DFT results

Task: estimate the MACE-MPA-0 (machine-learned potential) result for Sc$_{2}$LaAlO$_{6}$ [R3].
Answer: C$_{44}$ 53.34 GPa, Poisson's ratio (Hill) 0.318, longitudinal wave speed c$_{L}$ in a polycrystal 6.930 km s⁻¹, v$_{t}$ (polycrystal) 3.582 km s⁻¹ and Debye characteristic temperature from elastic data 518.0 K

Q: What does MACE-MPA-0 (machine-learned potential) give for Mg$_{2}$CdZn$_{3}$Se$_{6}$ [P3m1]?
A: The C$_{44}$ is 16.48 GPa.